Compound & Symmetry & Method & Remark & Mixing energy relative to ZrN and ZrC in the Fm$\bar{3}$m structure [meV atom⁻¹] \\
\hline
cubic Zr$_4$C$_3$N & Pm$\bar{3}$m, #221 & PET-OMat-S (machine-learned potential) & - & -43.89 \\
orthorhombic Zr$_3$CN$_2$ & Immm, #71 & LAK & doubtful: it includes the strain energy of another functional's geometry & -59.74 \\